We ran HSEsol on lead tin telluride (Pb$_{4}$SnTe$_{5}$) [R$\bar{3}$m, no. 166] (-2% biaxial strain in the (0001) plane) and found that its calculated E$_{g}$ is 0.55 eV. In experiments on Pb0.8Sn0.2Te (alloy, Fm-3m), the band gap is 0.21 eV (300 K, p-type, electrolyte contact, near-surface region, capacitance-voltage extrapolation). When the Li-Ni compound LiNi [R$\bar{3}$m, no. 166] (on the lattice of MgNi) is calculated with optB86b-vdW, the DOS spin polarization near E$_{F}$ is -26.75 % and the maximum site-projected spin moment is 0.112 μB.